Q: What does r²SCAN give for Sc₁₂Co₆In (space group No. 204)?
A: The mean Bader charge (Sc) is 1.26 e, the mean Bader charge (Co) is -1.90 e and the mean Bader charge (In) is -2.62 e.

Q: What does r2SCAN+rVV10 give for Na2LiBiBr6 (space group R3)?
A: The quadrupole coupling size (Bi) is 4.32 MHz and the highest NQR line (Bi) is 0.721 MHz.

Q: What does r²SCAN give for Cu₁₅InAl₄ (space group No. 123)?
A: The mean Bader charge (Cu) is -0.45 e, the mean Bader charge (In) is 0.36 e and the mean Bader charge (Al) is 1.59 e.

Q: What does r²SCAN give for Pd₂Pt₆Al (space group No. 136)?
A: The resistivity times mean free path along worst axis is 9.39 ×10⁻¹⁶ Ω m².

Q: What does HSE06 give for Ba7Fe6S14 (space group C2/c)?
A: The computed least direct gap is 2.50 eV.

Task: estimate the r²SCAN result for TlMgPS₄ (space group No. 11).
Answer: field gradient Vzz (Tl) 6.88 ×10²¹ V/m², field gradient's asymmetry (Tl) 0.24, field gradient Vzz (Mg) -1.16 ×10²¹ V/m², field gradient's asymmetry (Mg) 0.77, quadrupole coupling size (Mg) 5.57 MHz and highest NQR line (Mg) 1.53 MHz

Q: What does r²SCAN give for Mg₃In₁₂Sn (space group No. 123)?
A: The computed band gap is 0.00 eV.

Task: estimate the r²SCAN result for Li₂HgAlF₈ (space group No. 65).
Answer: formation energy -2.76 eV/atom

Q: What does r²SCAN give for SrRhO₃ (space group No. 63)?
A: The field gradient Vzz (Sr) is 5.40 ×10²¹ V/m², the field gradient's asymmetry (Sr) is 0.33, the quadrupole coupling size (Sr) is 39.8 MHz, the highest NQR line (Sr) is 6.58 MHz, the field gradient Vzz (Rh) is -5.72 ×10²¹ V/m² and the field gradient's asymmetry (Rh) is 0.26.

Q: What does r²SCAN give for ZrTiNb₁₄ (space group No. 65)?
A: The volume is 18.2 Å³/atom.

Task: estimate the r²SCAN result for LaRuPdSi₂ (space group No. 119).
Answer: shear modulus 80.0 GPa, Young's modulus 199 GPa, Poisson ratio 0.24, density 7.48 g/cm³, hydrostatic bulk modulus 125 GPa and universal anisotropy index 0.62

Q: What does r²SCAN give for Li₂BeSiSe₄ (space group No. 82)?
A: The distance to the next valence band is 0.23 eV.

Q: What does r²SCAN give for Eu(OH)At (space group No. 62)?
A: The electron mass (along b) is 0.21 m_e, the electron mass (along a) is 0.27 m_e and the electron mass (along c) is 0.29 m_e.

Task: estimate the r²SCAN result for Ca₂PtIn₃ (space group No. 194).
Answer: states at Fermi level with spin-orbit coupling 0.31 per eV per atom

Task: estimate the r²SCAN result for CaNi₃Si₂ (space group No. 191).
Answer: formation energy -0.59 eV/atom

Task: estimate the r²SCAN result for antimony tetroxide (SbO₂) (space group No. 52).
Answer: density 6.46 g/cm³
Experimentally, SbO2 (cervantite, Pna21) has a density of 6.64 g/cm³.